{"compound": "Sr₂MgAu₄Ge₃", "space_group": "P-4m2", "system": "Ag_Au (site 1 of 3), 1 of 16 replaced", "method": "PBEsol", "substitution energy [eV]": 0.33}
{"compound": "CaYNi₂As₂", "space_group": "P-3m1", "system": "Zr_Ca, 1 of 4 replaced", "method": "PET-MAD-S 1.6 (machine-learned potential)", "substitution energy [eV]": 0.28}
{"compound": "LaCu₂SnSb", "space_group": "Cmme", "system": "Zn_Cu (5-fold site), 1 of 12 replaced", "method": "MACE-MPA-0 (machine-learned potential)", "substitution energy [eV]": 0.29}
{"compound": "PdTeI", "space_group": "P42/mmc", "system": "Se substituting for Te, 1 in 8", "method": "PBEsol", "substitution energy [eV]": 0.13}
{"compound": "Mg₂ScSn", "space_group": "P4/mmm", "system": "In_Sn, 1 of 8 replaced", "method": "PBEsol", "substitution energy [eV]": 0.43}
{"compound": "CaMgP", "space_group": "I4/mmm", "system": "Pb_Mg, 1 of 10 replaced", "method": "r2SCAN+SOC", "remark": "doubtful: it includes the strain energy of another functional's geometry", "substitution energy [eV]": 1.50}
{"compound": "ordered GaAs₀.₂₅Sb₀.₇₅", "space_group": "P-4m2", "system": "Pb_Ga (next to 2 As and 2 Sb), 1 of 16 replaced", "method": "HSE06", "remark": "doubtful: it includes the strain energy of another functional's geometry", "substitution energy [eV]": 1.47}
{"compound": "Cs₂NaFeBr₆", "space_group": "I4/mmm", "system": "Ra_Cs, 1 of 6 replaced", "method": "r2SCAN+rVV10", "remark": "not the ground state", "substitution energy [eV]": -2.39}
{"compound": "Si", "space_group": "P222₁", "system": "B_Si (site 7 of 7), 1 of 36 replaced", "method": "LDA", "remark": "doubtful: it includes the strain energy of another functional's geometry", "substitution energy [eV]": 1.06}
{"compound": "PbB₄O₇", "space_group": "Pmn2₁", "system": "Ga_Pb, 1 of 4 replaced", "method": "HSE06", "substitution energy [eV]": 1.40}
{"compound": "Cs₂PtP₂", "space_group": "C2/c", "system": "C_P, 1 of 12 replaced", "method": "PBEsol", "substitution energy [eV]": 3.33}
{"compound": "Ag₂SiS₃", "space_group": "Cmc2₁", "system": "Fe_Si, 1 of 6 replaced", "method": "r²SCAN", "substitution energy [eV]": 1.31}
{"compound": "Ag2La4HgSn", "space_group": "Pmmm", "system": "As substituting for Sn, 1 in 4", "method": "SevenNet-l3i5 (machine-learned potential)", "substitution energy [eV]": -0.95}
{"compound": "Bi₂Si₃O₉", "space_group": "P6₃/m", "system": "vanadium substituting for Bi, 1 of 4 replaced", "method": "HSE06", "remark": "doubtful: it includes the strain energy of another functional's geometry", "substitution energy [eV]": -2.15}
{"compound": "delafossite CuAlO₂", "space_group": "R-3m", "system": "Tl_Al, 1 of 16 replaced", "method": "r²SCAN", "substitution energy [eV]": 8.34}
{"compound": "Na₂NiH₄", "space_group": "I4/mmm", "system": "Pd_Ni, 1 of 9 replaced", "method": "PBEsol", "substitution energy [eV]": -0.36}
{"compound": "Ca₂PdZn₄Si₃", "space_group": "P-4m2", "system": "Al_Zn (site 1 of 3), 1 of 12 replaced", "method": "HSE06", "substitution energy [eV]": -0.13}
{"compound": "In₇P₆Sb", "space_group": "Cm", "system": "Pb_In (site 5 of 7), 1 of 21 replaced", "method": "HSE06", "substitution energy [eV]": 1.48}
{"compound": "TaNbMoP₃", "space_group": "P3m1", "system": "W_Ta, 1 of 4 replaced", "method": "PET-MAD-S 1.6 (machine-learned potential)", "substitution energy [eV]": 1.16}
{"compound": "kesterite-type Cu₂ZnSnSe₄", "system": "Rh_Cu (site 2 of 2), 1 of 10 replaced", "method": "PET-OMAD-S+D3(BJ) (machine-learned potential)", "substitution energy [eV]": 1.26}
{"compound": "Ag₄InBi", "space_group": "F-43m", "system": "Al_In, 1 of 4 replaced", "method": "PBEsol", "substitution energy [eV]": 0.49}
{"compound": "Cr₂₃C₆", "space_group": "Fm-3m", "system": "Mg_Cr (4-fold site), 1 of 23 replaced", "method": "SCAN", "remark": "doubtful: it includes the strain energy of another functional's geometry", "substitution energy [eV]": 1.54}
{"compound": "Ba5Al5Sn", "space_group": "P-6m2", "system": "Bi substituting for Sn, 1 in 4", "method": "PBEsol", "substitution energy [eV]": -0.74}
{"compound": "hexagonal GeSb₄Te₇", "space_group": "P-3m1", "system": "Ni_Ge, 1 of 4 replaced", "method": "HSE06", "remark": "doubtful: it includes the strain energy of another functional's geometry", "substitution energy [eV]": -0.45}
{"compound": "cubic BAs", "space_group": "F-43m", "system": "Ga substituting for B, 1 in 16", "method": "HSE06", "remark": "doubtful: it includes the strain energy of another functional's geometry", "substitution energy [eV]": 0.87}
{"compound": "Cd₂Zn₄S₃Se₃", "space_group": "P3m1", "system": "P_S (site 1 of 3), 1 of 12 replaced", "method": "AM05", "remark": "doubtful: it includes the strain energy of another functional's geometry", "substitution energy [eV]": 1.89}
{"compound": "Ti₄Co₇Ge₃Si₃", "space_group": "R3m", "system": "Cu_Co (12-fold site), 1 of 14 replaced", "method": "r²SCAN", "substitution energy [eV]": 0.91}
{"compound": "Rh₄Co₅", "space_group": "I4/mmm", "system": "Fe_Co (next to 8 Co and 4 Rh), 1 of 15 replaced", "method": "PBEsol", "substitution energy [eV]": -0.08}
{"compound": "NaMgIrH₆", "space_group": "F-43m", "system": "Mn_Ir, 1 of 4 replaced", "method": "MACE-MPA-0 (machine-learned potential)", "substitution energy [eV]": 2.47}
{"compound": "tetragonal SrTiO₃", "space_group": "I4/mcm", "system": "As_Ti, 1 of 8 replaced", "method": "SOGGA", "substitution energy [eV]": 6.33}
{"compound": "Na₃InCl₆", "space_group": "R-3", "system": "Br_Cl, 1 of 18 replaced", "method": "SCAN", "remark": "doubtful: it includes the strain energy of another functional's geometry", "substitution energy [eV]": 0.42}
{"compound": "ThCdNAs", "space_group": "R-3m", "system": "P_N, 1 of 8 replaced", "method": "r²SCAN", "substitution energy [eV]": 2.10}